DFT results

With PET-MAD-S 1.6 (machine-learned potential), we obtain for AuCu3Sn4 (space group P-3m1) (+1% uniaxial strain along [11-20]) a volume per atom of 19.8 Å^3/atom.
With DFT (r2SCAN), we obtain for RuCu3Co5 (space group I-4m2) a mean density of states in a window of roughly ±0.2 eV centred on E_F of 0.676 states/eV per atom, a spin polarization near the Fermi level of -56.28 % and a highest spin magnetic moment among all atomic sites of 2.000 Bohr magnetons.